Calculations on an O atom (bonded to 3 Ga at 1.87 to 1.94 Å) in amorphous In-Ga-O with In:Ga = 1:1 (no defects, quench #4) with r2SCAN (remark: such values missed their lab check; a learned potential made the glass) yield a ¹⁷O C_Q of 5.86 MHz and a quadrupole asymmetry parameter η of 0.17.

With r2SCAN, we obtain for an O atom (bonded to 2 In and 2 Ga; 3.47 Å from the defect) at interstitial H (charge -1; as H on metal; nearest metals In at 1.8 Å, In at 2.1 Å, Ga at 3.3 Å, Zn at 3.4 Å and In at 3.6 Å) in amorphous In-Ga-Zn-O (In:Ga:Zn = 2:2:1) (remark: such values missed their lab check; a learned potential made the glass; usually not the lowest form at this charge; the sign means little, as η is near 1) a ¹⁷O C_Q of 2.52 MHz and a quadrupole asymmetry parameter η of 0.95.

With r2SCAN with semicore states, we obtain for an O atom (bonded to 3 In and 1 Zn at 2.04 to 2.34 Å) in amorphous In-Ga-Zn oxide (In:Ga:Zn = 4:2:3) (defect-free, quenched sample 4) (remark: such values missed their lab check; a learned potential made the glass) a ¹⁷O C_Q of -0.68 MHz.

With r2SCAN, we obtain for an O atom (bonded to 4 In; 3.45 Å from the defect) at an O vacancy (charge 0; the missing O was bonded to 1 In, 1 Ga and 2 Zn; nearest metals Zn at 1.5 Å, Ga at 1.7 Å, In at 1.9 Å, Zn at 2.6 Å and Zn at 3.6 Å) in amorphous In-Ga-Zn oxide (In:Ga:Zn = 2:1:2) (remark: such values missed their lab check; a learned potential made the glass) a ¹⁷O C_Q of -2.49 MHz and a quadrupole asymmetry parameter η of 0.72.

Calculations on an O atom (bonded to 2 In and 1 Zn; to 1 In and 2 Zn without the defect; 1.62 Å from the defect) at interstitial H (charge -1; as a hydroxyl; nearest metals Zn at 2.4 Å, Zn at 2.7 Å, In at 2.7 Å, In at 2.7 Å and In at 2.8 Å) in amorphous In-Ga-Zn-O (In:Ga:Zn = 1:3:6) with LAK on r2SCAN geometries (remark: such values missed their lab check; a learned potential made the glass; metals trap two of the electrons, and in HSE06 such forms are almost never as stable as charge +1; includes a lasting rearrangement of the glass; the sign means little, as η is near 1) yield a ¹⁷O C_Q of -3.60 MHz.

With r2SCAN with semicore states, we obtain for an O atom (bonded to 2 In and 1 Ga at 1.84 to 2.13 Å) in amorphous InGaZnO4 (cooled at 270 K/ps) (defect-free, quenched sample 8) (remark: such values missed their lab check; a learned potential made the glass) a ¹⁷O C_Q of 5.09 MHz.

With LAK on r2SCAN geometries, we obtain for an O atom (bonded to 1 In, 1 Ga and 1 Zn; 1.55 Å from the defect) at interstitial H (charge +1; as a hydroxyl; nearest metals Ga at 2.3 Å, Zn at 2.5 Å, In at 2.7 Å, Ga at 2.7 Å and Zn at 2.8 Å) in amorphous In-Ga-Zn-O (In:Ga:Zn = 2:1:1) (remark: such values missed their lab check; a learned potential made the glass; the sign means little, as η is near 1) a ¹⁷O C_Q of -2.17 MHz.

Calculations on an O atom (bonded to 2 In and 1 Ga at 1.85 to 2.14 Å) in amorphous In-Ga-Zn-O (In:Ga:Zn = 2:1:3) (no defects, quench #2) with r2SCAN (remark: such values missed their lab check; a learned potential made the glass) yield a ¹⁷O C_Q of 4.49 MHz and a quadrupole asymmetry parameter η of 0.57.

With r2SCAN, we obtain for an O atom (bonded to 1 In and 3 Zn; 3.43 Å from the defect) at an O vacancy (charge +2; the missing O was bonded to 2 Ga and 1 Zn; nearest metals Zn at 2.2 Å, Ga at 2.3 Å, Ga at 2.3 Å, Ga at 3.0 Å and Ga at 3.2 Å) in amorphous In-Ga-Zn-O (In:Ga:Zn = 1:2:1) (remark: such values missed their lab check; a learned potential made the glass) a ¹⁷O C_Q of 1.45 MHz and a quadrupole asymmetry parameter η of 0.29.

With r2SCAN, we obtain for an O atom (bonded to 2 In and 1 Ga; 3.64 Å from the defect) at an O vacancy holding two H (charge 0; as two H on metals; the missing O was bonded to 3 In; nearest metals In at 1.9 Å, In at 2.1 Å, In at 2.1 Å, In at 3.7 Å and In at 3.7 Å) in amorphous In-Ga-O with In:Ga = 3:1 (remark: such values missed their lab check; a learned potential made the glass) a ¹⁷O C_Q of 5.20 MHz and a quadrupole asymmetry parameter η of 0.55.

With LAK on r2SCAN geometries, we obtain for an O atom (bonded to 3 In and 1 Ga; to 2 In and 1 Ga without the defect; 3.95 Å from the defect) at an O vacancy holding one H (charge -1; as H on metal; the missing O was bonded to 2 In and 2 Zn; nearest metals Zn at 2.0 Å, In at 2.3 Å, In at 2.4 Å, Ga at 2.5 Å and Zn at 2.6 Å) in amorphous In-Ga-Zn-O (In:Ga:Zn = 3:1:1) (remark: such values missed their lab check; a learned potential made the glass; it may ionize in a larger cell; metals trap two of the electrons, and in HSE06 such forms are almost never as stable as charge +1; the sign means little, as η is near 1) a ¹⁷O C_Q of 3.33 MHz.

Calculations on an O atom (bonded to 1 In, 2 Ga and 1 Zn; 3.15 Å from the defect) at an O vacancy (charge 0; the missing O was bonded to 2 In and 1 Ga; nearest metals In at 1.7 Å, In at 2.3 Å, Ga at 2.4 Å, Ga at 3.1 Å and Zn at 3.5 Å) in amorphous In-Ga-Zn-O (In:Ga:Zn = 3:1:2) with r2SCAN (remark: such values missed their lab check; a learned potential made the glass; it may ionize in a larger cell) yield a ¹⁷O C_Q of -2.50 MHz and a quadrupole asymmetry parameter η of 0.58.

With HSE06 on r2SCAN geometries, we obtain for an O atom (bonded to 1 In and 3 Zn at 2.00 to 2.12 Å) in amorphous In-Ga-Zn-O (In:Ga:Zn = 1:1:2) (no defects, quench #2) (remark: such values missed their lab check; a learned potential made the glass) a ¹⁷O C_Q of 4.64 MHz.

With r2SCAN, we obtain for an O atom (bonded to 3 In and 1 Zn at 2.05 to 2.19 Å) in amorphous In-Ga-Zn-O (In:Ga:Zn = 4:1:1) (no defects, quench #3) (remark: such values missed their lab check; a learned potential made the glass) a ¹⁷O C_Q of -2.74 MHz and a quadrupole asymmetry parameter η of 0.84.

With r2SCAN with semicore states, we obtain for an O atom (bonded to 4 In at 2.12 to 2.56 Å) in amorphous In-Ga-Zn oxide (In:Ga:Zn = 10:1:1) (defect-free, quenched sample 3) (remark: such values missed their lab check; a learned potential made the glass; the sign means little, as η is near 1) a ¹⁷O C_Q of -3.45 MHz.

Calculations on an O atom (bonded to 2 In and 1 Zn; 3.55 Å from the defect) at an O vacancy holding one H (charge +1; as H on metal; the missing O was bonded to 3 In and 1 Zn; nearest metals Zn at 2.0 Å, In at 2.2 Å, In at 2.2 Å, In at 2.7 Å and Zn at 3.3 Å) in amorphous In-Zn-O with In:Zn = 1:1 with LAK on r2SCAN geometries (remark: such values missed their lab check; a learned potential made the glass; the sign means little, as η is near 1) yield a ¹⁷O C_Q of -3.39 MHz.

With HSE06 on r2SCAN geometries, we obtain for an O atom (bonded to 2 Ga and 1 Zn at 1.84 to 1.90 Å) in amorphous In-Ga-Zn-O (In:Ga:Zn = 1:3:2) (no defects, quench #1) (remark: such values missed their lab check; a learned potential made the glass) a ¹⁷O C_Q of 5.42 MHz.

With r2SCAN, we obtain for an O atom (bonded to 2 Ga and 1 Zn; 2.84 Å from the defect) at an O vacancy (charge 0; the missing O was bonded to 3 Ga; nearest metals Ga at 1.6 Å, Ga at 1.6 Å, Ga at 2.3 Å, Ga at 3.3 Å and Ga at 3.7 Å) in amorphous Ga-Zn-O with Ga:Zn = 5:1 (remark: such values missed their lab check; a learned potential made the glass) a ¹⁷O C_Q of 5.58 MHz and a quadrupole asymmetry parameter η of 0.70.

With LAK on r2SCAN geometries, we obtain for an O atom (bonded to 4 In; to 3 In without the defect; 3.41 Å from the defect) at interstitial H (charge +1; as a hydroxyl; nearest metals In at 2.6 Å, In at 2.8 Å, In at 2.9 Å, In at 3.2 Å and In at 3.3 Å) in amorphous form of In₂O₃ (remark: such values missed their lab check; a learned potential made the glass; the sign means little, as η is near 1) a ¹⁷O C_Q of 2.69 MHz.